[revPBE] PbO, isolated sheet: CBM depth below vacuum = 1.48 eV
[HSE06@PBE] Sb2SSeI2, sheet, -1.5% biaxial strain in its plane: CBM depth below vacuum = 4.08 eV
[DFT (PBEsol)] Pt4S5Te2Se, sheet, on the lattice of Sn4S5Te2Se (remark: doubtful): CBM depth below vacuum = 4.36 eV
[DFT (r2SCAN)] HfSSe, sheet (remark: doubtful): CBM depth below vacuum = 4.93 eV
[PBE+U] CdNi2Br6, isolated sheet: CBM depth below vacuum = 4.37 eV
[hybrid DFT (HSE06)] GeSSe, isolated sheet, both in-plane lattice constants changed by -0.8% (remark: doubtful: the step to a band edge, which was taken from another method's bands, may not hold here): CBM depth below vacuum = 5.22 eV
[DFT (r2SCAN)] GaSe, isolated sheet: CBM depth below vacuum = 3.59 eV
[SCAN] ordered Sb2S1.5Se1.5, isolated sheet: CBM depth below vacuum = 5.12 eV
[PBE+D3] ordered Bi2S1.5Se1.5, isolated sheet (remark: doubtful): CBM depth below vacuum = 4.55 eV
[optB88-vdW] SnZrS4, isolated sheet: CBM depth below vacuum = 6.36 eV
[DFT (LDA)] ZrSSe, isolated sheet (remark: doubtful): CBM depth below vacuum = 5.73 eV
[hybrid DFT (HSE06)] WSSe, isolated sheet (remark: doubtful): CBM depth below vacuum = 3.72 eV
[DFT (r2SCAN)] Ga2SbPSe6, sheet (remark: doubtful): CBM depth below vacuum = 4.45 eV
[DFT (PBE)] InSe, isolated sheet, uniaxial strain of +2% parallel to the shortest primitive vector: CBM depth below vacuum = 3.99 eV
[HSE06@PBE] CdI2, isolated sheet, both in-plane lattice constants changed by +2%: CBM depth below vacuum = 3.65 eV
[DFT (r2SCAN)] PbBi2Te4, isolated sheet: CBM depth below vacuum = 4.25 eV
[LAK] ordered MoS0.5Se1.5, isolated sheet (remark: doubtful): CBM depth below vacuum = 3.66 eV
[HSE06@PBE] MoSeTe, sheet: CBM depth below vacuum = 3.49 eV
[HSE06@PBE] SnCdSe2, isolated sheet, at the lattice parameters of SnHgSe2 (remark: doubtful): CBM depth below vacuum = 3.64 eV
[PBEsol+D3] As4P3I3, isolated sheet (remark: doubtful): CBM depth below vacuum = 4.99 eV
[DFT (LDA)] Sb2Se2Te, isolated sheet, both in-plane lattice constants changed by -1.5% (remark: doubtful): CBM depth below vacuum = 4.55 eV
[vdW-DF-cx] BiSbTe3, sheet, +1% biaxial strain in its plane (remark: doubtful): CBM depth below vacuum = 4.48 eV
[DFT (PBEsol)] ordered In0.5Ga0.5S, isolated sheet, both in-plane lattice constants changed by +3% (remark: doubtful): CBM depth below vacuum = 4.88 eV
[DFT (PBEsol)] BiGaTe3, isolated sheet, at the lattice parameters of BiSbTe3 (remark: doubtful): CBM depth below vacuum = 4.39 eV
[DFT (PBE)] ordered Hf0.5Zr0.5O2, isolated sheet, uniaxial strain of +1% in the sheet plane, transverse to the shortest primitive vector: CBM depth below vacuum = 3.28 eV
[r2SCAN+D3(BJ)] ordered GaSe0.25S0.75, isolated sheet (remark: doubtful): CBM depth below vacuum = 3.62 eV
[DFT (r2SCAN)] BN, sheet: CBM depth below vacuum = 0.80 eV
[DFT (LDA)] Ga2BiSb3Te9, isolated sheet (remark: doubtful): CBM depth below vacuum = 4.97 eV
[DFT (LDA)] ordered GaSe0.5S0.5, isolated sheet, both in-plane lattice constants changed by -0.5% (remark: doubtful): CBM depth below vacuum = 3.99 eV
[DFT (PBEsol)] ScSbSe2Te, sheet (remark: doubtful): CBM depth below vacuum = 4.86 eV
[DFT (PBE)] W2Mo2Se3STe4, isolated sheet (remark: doubtful): CBM depth below vacuum = 4.20 eV
[WC] BiSbSeTe2, isolated sheet: CBM depth below vacuum = 3.76 eV